When yttrium oxytungstate (Y<sub>2</sub>WO<sub>6</sub>) in P2/c, monoclinic is calculated with r²SCAN + SOC, the SOC-induced valence-band spin splitting is 0.00 meV, the valence-band spin-splitting constant is 0.00 eV Å, the spin-orbit-induced spin splitting in the conduction band is 0.00 meV and the spin-splitting coefficient α for conduction electrons is 0.00 eV Å. We ran r²SCAN + SOC on Bi1 Sb1 Te3 in P2/m, monoclinic and found that its SOC-induced valence-band spin splitting is 0.00 meV, its valence-band spin-splitting constant is 0.00 eV Å, its spin-orbit-induced spin splitting in the conduction band is 0.00 meV and its spin-splitting coefficient α for conduction electrons is 0.00 eV Å. When bismuth titanium niobate (Bi<sub>3</sub>TiNbO<sub>9</sub>) in P2<sub>1</sub>, monoclinic is calculated with r²SCAN + SOC, the SOC-induced valence-band spin splitting is 4 meV, the spin-orbit-induced spin splitting in the conduction band is 98 meV and the spin-splitting coefficient α for conduction electrons is 0.49 eV Å. When As1 Rh1 Te1 in P2<sub>1</sub>3, cubic is calculated with r²SCAN + SOC, the SOC-induced valence-band spin splitting is 65 meV and the spin-orbit-induced spin splitting in the conduction band is 39 meV. When langbeinite-type Cs<sub>2</sub>Mg<sub>2</sub>W<sub>3</sub>O<sub>12</sub> is calculated with r²SCAN + SOC, the SOC-induced valence-band spin splitting is 8 meV and the spin-orbit-induced spin splitting in the conduction band is 0.00 meV. We ran r²SCAN + SOC on C<sub>20</sub>H<sub>11</sub>ClN<sub>2</sub>O<sub>3</sub> in P-1, triclinic and found that its SOC-induced valence-band spin splitting is 0.00 meV, its valence-band spin-splitting constant is 0.00 eV Å, its spin-orbit-induced spin splitting in the conduction band is 0.00 meV and its spin-splitting coefficient α for conduction electrons is 0.00 eV Å. We ran r²SCAN + SOC on Fr2LiTlCl6 in Fm-3m and found that its SOC-induced valence-band spin splitting is 0.00 meV, its valence-band spin-splitting constant is 0.00 eV Å, its spin-orbit-induced spin splitting in the conduction band is 0.00 meV and its spin-splitting coefficient α for conduction electrons is 0.00 eV Å. We ran r²SCAN + SOC on Al1 Li1 Mg2 S4 in Pmn2<sub>1</sub>, orthorhombic and found that its SOC-induced valence-band spin splitting is 0.00 meV, its valence-band spin-splitting constant is 0.09 eV Å and its spin-orbit-induced spin splitting in the conduction band is 0.00 meV. When C28H20Cl6FeN4 in P-1 is calculated with r²SCAN + SOC, the SOC-induced valence-band spin splitting is 0.00 meV, the valence-band spin-splitting constant is 0.00 eV Å, the spin-orbit-induced spin splitting in the conduction band is 0.00 meV and the spin-splitting coefficient α for conduction electrons is 0.00 eV Å. We ran r²SCAN + SOC on O1 Sb2 Se2 in Cmc2<sub>1</sub>, orthorhombic and found that its SOC-induced valence-band spin splitting is 49 meV and its spin-orbit-induced spin splitting in the conduction band is 300 meV. When BaYBS4 in P21/m is calculated with r²SCAN + SOC, the SOC-induced valence-band spin splitting is 0.00 meV, the valence-band spin-splitting constant is 0.00 eV Å, the spin-orbit-induced spin splitting in the conduction band is 0.00 meV and the spin-splitting coefficient α for conduction electrons is 0.00 eV Å. When Ca3 In2 Sb4 in Pnnm, orthorhombic is calculated with r²SCAN + SOC, the SOC-induced valence-band spin splitting is 0.00 meV, the valence-band spin-splitting constant is 0.00 eV Å, the spin-orbit-induced spin splitting in the conduction band is 0.00 meV and the spin-splitting coefficient α for conduction electrons is 0.00 eV Å. We ran r²SCAN + SOC on As4 Sr3 in Fdd2, orthorhombic and found that its SOC-induced valence-band spin splitting is 1 meV, its spin-orbit-induced spin splitting in the conduction band is 1 meV and its spin-splitting coefficient α for conduction electrons is 0.11 eV Å. We ran r²SCAN + SOC on Ag2 S2 Se2 Sn1 Sr1 in C2, monoclinic and found that its SOC-induced valence-band spin splitting is 0.00 meV, its spin-orbit-induced spin splitting in the conduction band is 0.00 meV and its spin-splitting coefficient α for conduction electrons is 0.10 eV Å. When Cs2IBr7 in I4/mmm is calculated with r²SCAN + SOC, the SOC-induced valence-band spin splitting is 0.00 meV, the valence-band spin-splitting constant is 0.00 eV Å, the spin-orbit-induced spin splitting in the conduction band is 0.00 meV and the spin-splitting coefficient α for conduction electrons is 0.00 eV Å. We ran r²SCAN + SOC on K2 O7 Si2 Sn2 in P-3m1, trigonal and found that its SOC-induced valence-band spin splitting is 0.00 meV, its valence-band spin-splitting constant is 0.00 eV Å, its spin-orbit-induced spin splitting in the conduction band is 0.00 meV and its spin-splitting coefficient α for conduction electrons is 0.00 eV Å. We ran r²SCAN + SOC on BaGa2GeSe6 in C2/c and found that its SOC-induced valence-band spin splitting is 0.00 meV, its valence-band spin-splitting constant is 0.00 eV Å, its spin-orbit-induced spin splitting in the conduction band is 0.00 meV and its spin-splitting coefficient α for conduction electrons is 0.00 eV Å. We ran r²SCAN + SOC on C<sub>16</sub>H<sub>10</sub>F<sub>4</sub>I<sub>2</sub>N<sub>6</sub>O<sub>2</sub> in P-1, triclinic and found that its SOC-induced valence-band spin splitting is 0.00 meV, its valence-band spin-splitting constant is 0.00 eV Å, its spin-orbit-induced spin splitting in the conduction band is 0.00 meV and its spin-splitting coefficient α for conduction electrons is 0.00 eV Å. When Na4 O8 Pd3 Zn1 in C2/m, monoclinic is calculated with r²SCAN + SOC, the SOC-induced valence-band spin splitting is 0.00 meV, the valence-band spin-splitting constant is 0.00 eV Å, the spin-orbit-induced spin splitting in the conduction band is 0.00 meV and the spin-splitting coefficient α for conduction electrons is 0.00 eV Å. We ran r²SCAN + SOC on Hf1 O6 Te1 Zn1 in P-31c, trigonal and found that its SOC-induced valence-band spin splitting is 0.00 meV, its valence-band spin-splitting constant is 0.00 eV Å, its spin-orbit-induced spin splitting in the conduction band is 0.00 meV and its spin-splitting coefficient α for conduction electrons is 0.00 eV Å. We ran r²SCAN + SOC on Ba3 O9 Sr1 Ta2 in P-3m1, trigonal and found that its SOC-induced valence-band spin splitting is 0.00 meV, its valence-band spin-splitting constant is 0.00 eV Å, its CB split-off energy is 0.28 eV, its spin-orbit-induced spin splitting in the conduction band is 0.00 meV and its spin-splitting coefficient α for conduction electrons is 0.00 eV Å. When Hg1 Mg3 O4 in Pmn2<sub>1</sub>, orthorhombic is calculated with r²SCAN + SOC, the SOC-induced valence-band spin splitting is 0.00 meV and the spin-orbit-induced spin splitting in the conduction band is 0.00 meV. We ran r²SCAN + SOC on tetragonal TiSnO<sub>3</sub> and found that its SOC-induced valence-band spin splitting is 0.00 meV, its valence-band spin-splitting constant is 0.15 eV Å and its spin-orbit-induced spin splitting in the conduction band is 0.00 meV. When Al1 Ba1 H1 Si1 in P3m1, trigonal is calculated with r²SCAN + SOC, the SOC-induced valence-band spin splitting is 14 meV and the spin-orbit-induced spin splitting in the conduction band is 13 meV. We ran r²SCAN + SOC on C<sub>8</sub>H<sub>22</sub>I<sub>6</sub>N<sub>2</sub>Sn<sub>2</sub> in C2/c, monoclinic and found that its SOC-induced valence-band spin splitting is 0.00 meV, its valence-band spin-splitting constant is 0.00 eV Å, its spin-orbit-induced spin splitting in the conduction band is 0.00 meV and its spin-splitting coefficient α for conduction electrons is 0.00 eV Å. When Au1 Li1 S1 in Fddd, orthorhombic is calculated with r²SCAN + SOC, the SOC-induced valence-band spin splitting is 0.00 meV, the valence-band spin-splitting constant is 0.00 eV Å, the spin-orbit-induced spin splitting in the conduction band is 0.00 meV and the spin-splitting coefficient α for conduction electrons is 0.00 eV Å. We ran r²SCAN + SOC on Ag1 N4 Na3 O12 in R32, rhombohedral and found that its SOC-induced valence-band spin splitting is 69 meV, its valence-band spin-splitting constant is 0.23 eV Å and its spin-orbit-induced spin splitting in the conduction band is 0.00 meV. We ran r²SCAN + SOC on C<sub>16</sub>H<sub>12</sub>Cd<sub>3</sub>N<sub>2</sub>O<sub>16</sub> in P-1, triclinic and found that its SOC-induced valence-band spin splitting is 0.00 meV, its valence-band spin-splitting constant is 0.00 eV Å, its spin-orbit-induced spin splitting in the conduction band is 0.00 meV and its spin-splitting coefficient α for conduction electrons is 0.00 eV Å. When lanthanum rhodate (LaRhO<sub>3</sub>) in Imma, orthorhombic is calculated with r²SCAN + SOC, the SOC-induced valence-band spin splitting is 0.00 meV, the valence-band spin-splitting constant is 0.00 eV Å, the spin-orbit-induced spin splitting in the conduction band is 0.00 meV and the spin-splitting coefficient α for conduction electrons is 0.00 eV Å. When Bi1 Li1 O4 Pt2 in P4/nmm, tetragonal is calculated with r²SCAN + SOC, the SOC-induced valence-band spin splitting is 0.00 meV, the valence-band spin-splitting constant is 0.00 eV Å, the spin-orbit-induced spin splitting in the conduction band is 0.00 meV and the spin-splitting coefficient α for conduction electrons is 0.00 eV Å. We ran r²SCAN + SOC on Cl6 Cs5 Cu3 I2 in Cmcm, orthorhombic and found that its SOC-induced valence-band spin splitting is 0.00 meV, its valence-band spin-splitting constant is 0.00 eV Å, its spin-orbit-induced spin splitting in the conduction band is 0.00 meV and its spin-splitting coefficient α for conduction electrons is 0.00 eV Å. We ran r²SCAN + SOC on NaCaHgBi in F-43m and found that its SOC-induced valence-band spin splitting is 21 meV, its valence-band spin-splitting constant is 1.8 eV Å, its spin-orbit-induced spin splitting in the conduction band is 5 meV and its spin-splitting coefficient α for conduction electrons is 0.69 eV Å.